a-InGaZnO4 obtained at a quenching rate of 270 K ps⁻¹, O atom (bonded to 1 In and 2 Ga; to 2 In and 1 Ga without the defect; 2.48 Å from the defect) at an O vacancy holding two H (charge +2; as one H on metal and a hydroxyl; the missing O was bonded to 1 In, 1 Ga and 2 Zn; nearest metals Ga at 1.8 Å, Zn at 2.1 Å, In at 2.3 Å, Zn at 2.5 Å and Zn at 3.3 Å)
functional: DFT (r2SCAN)
remark: not checked against measurements; a learned potential made the glass; without the cell's charged background, about 0.2 eV higher per unit of positive charge; with the core hole its sign may differ
O 1s XPS binding energy shift (initial-state approximation) referenced to the mean of all O sites in the defect-free film: -0.06 eV
initial-state chemical shift of the O 1s XPS binding energy from the same atom's defect-free value: -0.03 eV